Compound; System; Theory; Remark; Result
AlN(0001) with 0.75 ML NH2 + 0.25 ML NH3 on the surface Al atoms; bis(cyclopentadienyl)dimethylhafnium adsorbed, 1.00 nm² supercell; transition-state theory on optB88-vdW//r²SCAN+rVV10; "not checked against measurements; the polar slab has an unscreened field"; "Arrhenius Ea for molecular desorption at 250 °C 0.71 eV; log10[k_des,mol (s⁻¹)] at 150 °C 8.7; log10[k_des,mol (s⁻¹)] at 250 °C 10.3; log10[k_des,mol (s⁻¹)] at 350 °C 11.4; log10[k_des,mol (s⁻¹)] at 450 °C 12.2"
amorphous Al2O3 with a surface F density of 7.2 nm⁻²; tricarbonyl(trimethylenemethane)ruthenium adsorbed, 1.11 nm² supercell; transition-state theory on rev-vdW-DF2//r²SCAN+rVV10; "not checked against measurements; one patch of a glass that a learned potential made; the slab has a lower form"; "Arrhenius Ea for molecular desorption at 250 °C 0.85 eV; log10[k_des,mol (s⁻¹)] at 150 °C 7.6; log10[k_des,mol (s⁻¹)] at 250 °C 9.6; log10[k_des,mol (s⁻¹)] at 350 °C 10.9; log10[k_des,mol (s⁻¹)] at 450 °C 11.8"
amorphous SiO2 with 4.1 OH per nm²; "Mo(CO)6 adsorbed on a full inhibitor layer of benzotriazole (bound by benzotriazole + OH* → C6H4N3* + H2O; 2.1 per nm²), less one molecule per cell,, 1.45 nm² cell"; transition-state theory on ωB97M-V//r²SCAN+rVV10; "not checked against measurements; one patch of a glass that a learned potential made; the reference layer relaxed to a lower form; the slab has a lower form; with estimated vibrations"; "Arrhenius Ea for molecular desorption at 250 °C 0.52 eV; log10[k_des,mol (s⁻¹)] at 150 °C 10.2; log10[k_des,mol (s⁻¹)] at 250 °C 11.4; log10[k_des,mol (s⁻¹)] at 350 °C 12.2"
clean Ru(0001); "bis(2,4-dimethylpentadienyl)ruthenium adsorbed on a full inhibitor layer of aniline (bound by aniline → C6H6N* + ½ H2; 1.9 per nm²), 1.57 nm² supercell"; transition-state theory on r²SCAN+rVV10; "not checked against measurements; with estimated vibrations"; "Arrhenius Ea for molecular desorption at 250 °C 1.00 eV; log10 of the attempt frequency for molecular desorption in s⁻¹ at 250 °C 18.9; log10[k_des,mol (s⁻¹)] at 150 °C 7.0; log10[k_des,mol (s⁻¹)] at 250 °C 9.3; log10[k_des,mol (s⁻¹)] at 350 °C 10.8"
clean Cu(111); acetylacetone (enol) adsorbed, 0.88 nm² supercell; transition-state theory on r²SCAN+rVV10; -; "Arrhenius Ea for molecular desorption at 250 °C 0.72 eV; log10 of the attempt frequency for molecular desorption in s⁻¹ at 250 °C 16.5; log10[k_des,mol (s⁻¹)] at 150 °C 7.9; log10[k_des,mol (s⁻¹)] at 250 °C 9.5; log10[k_des,mol (s⁻¹)] at 350 °C 10.6; log10[k_des,mol (s⁻¹)] at 450 °C 11.4"
amorphous Si3N4 with 4.3×10¹⁴ cm⁻² NH2 and 4.3×10¹⁴ cm⁻² NH; "trichloro(cyclopentadienyl)hafnium adsorbed on a full inhibitor layer of acetylacetone (enol) (bound by Hacac + NH2* → C5H7O2* + NH3; 3.4 per nm²), 1.16 nm² supercell"; transition-state theory on ωB97M-V//r²SCAN+rVV10; "not checked against measurements; one patch of a glass that a learned potential made; the slab has a lower form; with estimated vibrations"; "Arrhenius Ea for molecular desorption at 250 °C 1.15 eV; log10[k_des,mol (s⁻¹)] at 150 °C 7.0; log10[k_des,mol (s⁻¹)] at 250 °C 9.6; log10[k_des,mol (s⁻¹)] at 350 °C 11.4"
clean TiN(100) surface; "tetrakis(dimethylamido)hafnium adsorbed on a full inhibitor layer of trimethoxy(propyl)silane (bound by Si(nPr)(OMe)3 → SiC5H13O2* + CH3O*; 1.7 per nm²), less one molecule per cell,, 1.78 nm² supercell"; transition-state theory on optB88-vdW//r²SCAN+rVV10; "not checked against measurements; its electronic state is in doubt; with estimated vibrations"; "Arrhenius Ea for molecular desorption at 250 °C 1.17 eV; log10[k_des,mol (s⁻¹)] at 150 °C 5.2; log10[k_des,mol (s⁻¹)] at 250 °C 7.9; log10[k_des,mol (s⁻¹)] at 350 °C 9.7"
amorphous HfO2 with 6.7 OH per nm², carrying the product of O-H* + RuO4 → O-RuO3(OH)*; H2 adsorbed, 1.19 nm² cell; transition-state theory on r²SCAN+rVV10; "not checked against measurements; one patch of a glass that a learned potential made"; "Arrhenius Ea for molecular desorption at 250 °C 0.03 eV; log10 of the attempt frequency for molecular desorption in s⁻¹ at 250 °C 12.7; log10[k_des,mol (s⁻¹)] at 150 °C 12.2; log10[k_des,mol (s⁻¹)] at 250 °C 12.3; log10[k_des,mol (s⁻¹)] at 350 °C 12.4; log10[k_des,mol (s⁻¹)] at 450 °C 12.4"